{"compound": "V2CuNi", "space_group": "C2/m, no. 12", "method": "r2SCAN meta-GGA", "remark": "doubtful: the cell and its end members may not have kept one structure", "excess enthalpy over a mechanical mixture of Pmma VNi and Pmma VCu [meV/atom]": 23.72}